First-principles data

DFT-LDA gives the (10-10) Al1 N1 Si1 Ti1 surface (space group #186) (12.3 Å thick film) (remark: doubtful: it includes the strain energy of another functional's geometry) a specific surface energy of 1.50 J/m2.
DFT-LDA gives N substituting for O in SrCu7O12 (space group Im-3) (1 in 24) (remark: doubtful: it includes the strain energy of another functional's geometry) a ΔE_sub of 3.15 eV.